## Ni5Mn3 in I4/mmm
r²SCAN results
D(E) averaged from about 0.2 eV below to about 0.2 eV above EF: 0.864 states/eV per atom
electron spin polarization in an energy window around EF: -64.49 %
maximum atom-resolved spin moment: 3.771 μ_B

## NaTiSe4 in #14, ε_biax = +1% in the (010) plane
HSE results
lattice constant a: 13.18 Å
lattice parameter b: 7.331 Å
lattice parameter c: 13.22 Å
calculated density: 4.192 g cm⁻³
nearest-neighbor distance averaged over all atoms: 2.482 Å
shortest Na–X distance (X in the first shell): 2.988 Å

## HfMo2S8 in #164
GLLB-SC results
me*: 0.81 m0

## C17H15NO4 in P1
LDA results
remark: doubtful: it includes the strain energy of another functional's geometry
E_form: -0.2 eV/atom

## TlPtF3 in Pm-3m
MACE-MPA-0 (machine-learned potential) results
polycrystalline P-wave velocity: 3.373 km/s
transverse sound velocity vt of the polycrystalline aggregate: 1.336 km/s
ΘD (elastic): 174.6 K

## TaNbSi2 in R-3m
GGA-PBEsol results
D(E) averaged from about 0.2 eV below to about 0.2 eV above EF: 0.630 states/eV per atom
Fermi-surface average of vF: 5.039 10⁵ m/s

## NbHfSTe3 in #156
HSE results
D(E) averaged from about 0.2 eV below to about 0.2 eV above EF: 0.547 states/eV per atom

## diindium selenide in #12
r²SCAN results
D(E) averaged from about 0.2 eV below to about 0.2 eV above EF: 0.209 states/eV per atom

## In2AlP2As in Cm
HSE results
theoretical VBM–CBM gap: 1.7 eV

## Sr2CuN2O8 in #12
MACE-MPA-0 (machine-learned potential) results
E_form: -1.2 eV/atom

## KMnVF6 in #149, ε_biax = -2% in the (0001) plane
LDA+U results
magnetic moment per atom: 0.8 μB/atom

## ordered K0.25Rb0.75LiTe in #25
HSE results
total-energy difference E − E(ordered I4mm): -0.233 meV/atom

## NdIr2Cd in #51, at the lattice parameters of NdCo2Cd
HSE results
D(E) averaged from about 0.2 eV below to about 0.2 eV above EF: 0.434 states/eV per atom

## Nb8Ni3Ru in C2/m
MACE-MPA-0 (machine-learned potential) results
remark: without LO-TO splitting
top zone-centre optical mode: 212 cm^-1

## Ti3Cr5 in #229
MN15-L results
remark: doubtful
D(E) averaged from about 0.2 eV below to about 0.2 eV above EF: 0.816 states/eV per atom
electron spin polarization in an energy window around EF: -82.10 %
maximum atom-resolved spin moment: 3.163 μ_B

## CoPd2 in #63, two-up, two-down spin sequence
HSE results
magnetic moment per atom: 0.0 μB/atom

## Ag3BiSe4 in #121, ε_biax = +2.4% in the (001) plane
GGA-PBEsol results
atomic volume: 27 Å^3/atom

## GeSc2Te4 in #160
rev-vdW-DF2 results
D(E) averaged from about 0.2 eV below to about 0.2 eV above EF: 0.228 states/eV per atom

## FeSi2C6P6 in #162
r²SCAN0 results
theoretical VBM–CBM gap: 1.4 eV

## ordered Ga0.2Al0.8As0.2Sb0.8 in #44
GW (G0W0 from r²SCAN) results
theoretical minimum direct band gap: 1.559 eV

## Sc3YN2 in #194, at a pressure of 8 GPa
PET-OMat-S (machine-learned potential) results
atomic volume: 16 Å^3/atom

## Ga5N2P2As in #44, +2% [010] uniaxial strain, lateral dimensions fixed
rSCAN results
theoretical minimum direct band gap: 0.717 eV

## Fe5Co3 in #139
MACE-MPA-0 (machine-learned potential) results
atomic volume: 12 Å^3/atom

## Fe5Zn in #123
PET-OMat-S (machine-learned potential) results
E_form: 0.0 eV/atom